formula; symmetry; system; functional; donor depth below Ec [eV]; acceptor transition level relative to the valence band maximum [eV]; distance of the deepest charge transition level from the closer band edge [eV]
Sr3Cd2Sb2F4; I4/mmm; F vacancy; r2SCAN+rVV10, against HSE06's band edges; 0.99; 1.47; 0.69